First-principles data

Crystal & System & Functional & Remark & Thermochemical threshold energy at 0 K [eV] \\
\hline
loss of H⁻ from HNO₃ on gas-phase electron attachment to leave neutral NO₃ & parent molecule: nitric acid & CCSD(T)//ωB97X-D3(BJ) & not checked against measurements & 3.68 \\
gas-phase dissociative ionization e⁻ + Al(OiPr) → Al⁺ + OiPr + 2 e⁻ & - & B2GP-PLYP-D3(BJ)//ωB97X-D3(BJ) & not checked against measurements & 11.02 \\
the gas-phase dissociative ionization e⁻ + GaMe2(OMe) → GaMe2 + OCH3⁺ (rearranged) + 2 e⁻ & - & ωB97M-V//ωB97X-D3(BJ) & not checked against measurements & 11.19 \\
gas-phase dissociative ionization e⁻ + InCl2(NMe2) → InCl(NMe2)⁺ (as loosely held pieces) + Cl + 2 e⁻ & - & CCSD(T)//ωB97X-D3(BJ) & not checked against measurements & 9.00 \\
gas-phase ion-pair formation e⁻ + SiCl(OMe)2 → SiCl(OMe)⁻ + OCH3⁺ (rearranged) + e⁻ & - & r²SCAN-D4//ωB97X-D3(BJ) & not checked against measurements & 9.78 \\
the gas-phase ion-pair formation e⁻ + CH2=NH → HCNH⁺ + H⁻ + e⁻ & parent molecule: methanimine & B2GP-PLYP-D3(BJ)//ωB97X-D3(BJ) & not checked against measurements & 10.47 \\
loss of Cl⁻ from TiCl(NH₃) on gas-phase electron attachment to leave neutral Ti(NH₃) & - & r²SCAN-D4//ωB97X-D3(BJ) & not checked against measurements; a ground state's spin is unsure & 1.75 \\
gas-phase ion-pair dissociation e⁻ + AsFBr → AsF⁺ + Br⁻ + e⁻ & - & ωB97M-V//ωB97X-D3(BJ) & not checked against measurements & 8.67 \\
gas-phase ion-pair dissociation e⁻ + NbCl₄ → NbCl₃⁺ + Cl⁻ + e⁻ & - & B2GP-PLYP-D3(BJ)//ωB97X-D3(BJ) & not checked against measurements & 8.58 \\
loss of F⁻ from PH₂F on gas-phase electron attachment to leave neutral PH₂ & - & CCSD(T)//ωB97X-D3(BJ) & not checked against measurements & 1.36 \\
gas-phase ion-pair dissociation e⁻ + GeOF₂ → GeF₂⁺ + O⁻ + e⁻ & - & PBE0-D3(BJ)//ωB97X-D3(BJ) & not checked against measurements & 12.87 \\
the gas-phase dissociative ionization e⁻ + Ru(PhEt)(dmbd) → Ru(PhEt)⁺ + dmbd + 2 e⁻ & PhEt: ethylbenzene, dmbd: 2,3-dimethylbutadiene & PBE0-D3(BJ)//ωB97X-D3(BJ) & not checked against measurements & 9.72 \\
gas-phase dissociative ionization e⁻ + HfCp2(NH2) → HfCp2 + NH2⁺ + 2 e⁻ & - & B2GP-PLYP-D3(BJ)//ωB97X-D3(BJ) & not checked against measurements; a ground state's spin is unsure & 15.69 \\
gas-phase dissociative ionization e⁻ + WO2(NMe2)2 → WO(NMe2)2 + O⁺ + 2 e⁻ & - & PBE0-D3(BJ)//ωB97X-D3(BJ) & not checked against measurements & 20.96 \\
gas-phase dissociative electron attachment e⁻ + ZnEt(CF3) → Zn(CF3)⁻ + C2H5 & - & ωB97M-V//ωB97X-D3(BJ) & not checked against measurements & 1.12 \\
gas-phase dissociative electron attachment e⁻ + SnCl3(NHMe) → SnCl3 + NHMe⁻ & - & B2GP-PLYP-D3(BJ)//ωB97X-D3(BJ) & not checked against measurements & 2.38 \\